According to DFT (PBEsol), GaIn5P2As4 (space group P4mm) has a volume per atom of 21.3 Å³ per atom.
At the PET-OMat-S (machine-learned potential) level, In3AuAg4 (space group P2/m) shows a volume per atom of 20.0 Å³ per atom.